## clean RuAl(110) surface, surface Ru atom (bonded to 6 Al and 4 Ru, and to C and Al of the adsorbate; 0.1 Å above the adsorbate-free surface's top heavy atom) beside reacted AlMe2(OiPr) (split into C4H10AlO (on Al and Ru) and CH3 (on Ru)), coverage = 1.00/nm2
PBEsol ΔSCF on r²SCAN+rVV10 geometries results
remark: its lab check passed, but had no case like this; its calibration, in a metal, may not carry over; other products may be lower
binding energy E$_{b}$ of the ruthenium 3d5/2 level with respect to the Fermi energy after calibration to one experimental line: 278.87 eV

## bare Ru(0001), surface Ru atom (bonded to H and 9 Ru; level with the adsorbate-free surface's top heavy atom; one of 2 alike) beside reacted SiH2(NEt2)2 (split into C8H20N2Si (on Ru) and 2 × H (on Ru)), coverage 0.63 per nm²
r²SCAN ΔSCF on r²SCAN+rVV10 geometries results
remark: its lab check passed, but had no case like this; other products may be lower
binding energy E$_{b}$ of the ruthenium 3d5/2 level with respect to the Fermi energy after calibration to one experimental line: 279.62 eV
Ru 3d5/2 binding energy shift relative to the substrate peak: -0.37 eV
Ru 3d5/2 initial-state shift vs. the substrate line: -0.28 eV
Ru 3d5/2 core-level shift from the substrate line (final-state part only): -0.09 eV